First-principles data

CdMgPb₂Se₆Sn₂ (C2, monoclinic) by HSEsol (remark: doubtful: it includes the strain energy of another functional's geometry) => energy of mixing ΔE_mix (reference states: PbSnCdSe₃ and PbSnMgSe₃, both in space group Imm2) -1.803 meV/atom